Simulation summary

A Cu interstitial adjacent to substitutional C on the Si site (Cu_i–C_Si) in quartz (silicon(IV) oxide) (space group P3_221) (charge 0, C1 symmetry, local vibrational mode: the highest of 3, mainly a stretch of O-C) was studied in DFT-r2SCAN (remark: its lab check passed, but had no case like this), where its ν_harm equals 1411 1/cm, its harmonic vibrational wavenumber after ¹²C → ¹³C isotopic substitution of the defect's C equals 1386 1/cm and its harmonic wavenumber after ¹⁶O → ¹⁸O isotopic substitution of one oxygen atom 1.28 Å from the defect's carbon equals 1377 1/cm.
Within rev-vdW-DF2, the band of the wag of CH2 bonded to Al and C (mixed with the rock of CH3 bonded to C; 2 modes per cell) at the reacting site after the step O-H* + AlEt3 → O-AlEt2* + C2H6 on hydroxylated (-111) surface of monoclinic HfO2 with 2.3 terminal OH/nm² and 2.3 bridging OH/nm² (1.3 nm² cell) (remark: such values missed their lab check in r2SCAN+rVV10; the product may have lower forms) is found to have an intensity-weighted band centre (harmonic) of 1181 1/cm.
Substitutional Mn on the Ga site adjacent to substitutional Li on the Ga site (Mn_Ga–Li_Ga) in hexagonal gallium mononitride (charge -1, Cs symmetry, local vibrational mode: the highest of 7, mostly of atoms other than the defect's Li) was studied in RPBE at r²SCAN's lattice (remark: may lie within the host's longitudinal optical band), where its ν_harm equals 759 1/cm.
Within r²SCAN+rVV10, a gain peak (mostly the C-C stretch of CH bonded to two C and Pt; the highest in wavenumber of 3 such) in the infrared difference spectrum (after less before, reacting groups only, field normal to the surface, 20 cm-1 line width) of the step Pt(MeCp)Me3 → Pt(MeCp)Me2* + Me* on Ru(0001) + 1/4 ML O (hcp hollows, 2×2) (1.0 nm² cell) (remark: such values missed their lab check in r2SCAN+rVV10; the product may have lower forms) is found to have a ν̃_harm of 1505 1/cm.